First-principles data

| Formula | Symmetry | Method | Remark | Highest phonon wavenumber at q = 0 (without LO–TO splitting) [1/cm] |
|---|---|---|---|---|
| Cs3MnH5 (cesium manganese hydride) | No. 140 | r2SCAN | without LO-TO splitting | 1364 |